| formula | space group | method | volume [Å³ per atom] |
|---|---|---|---|
| SrYO₂I | No. 107 | HSE06 hybrid DFT | 22.8 |
| YPdAsP | No. 129 | MACE-MPA-0 (machine-learned potential) | 18.9 |